Computed values

When Cu2LiO2 [Pnma] is calculated with r²SCAN+U, the computed smallest valence-to-conduction band separation at the same k-point is 1.66 eV.

We ran DFT (r2SCAN) on TiSrO [P2/c] and found that its ρ is 4.82 g cm⁻³, its energy above the lowest-energy combination of other phases is 76 meV/atom, its cohesive energy (E_coh) is 5.03 eV per atom and its total density of states (TDOS) at E_F is 0.29 per eV per atom.

When the (010) surface of B2O3 [Cc] is calculated with DFT (r2SCAN), the ionization potential (IP) is 7.04 eV.

We ran r²SCAN+rVV10 on Fe5S8 [P4_332] and found that its maximum local magnetic moment is 3.38 μ_B, its spontaneous magnetization is 0.23 T, its abs(P(E_F)) is 35 % and its E(lowest non-FM order) − E(FM) is -287 meV per magnetic atom.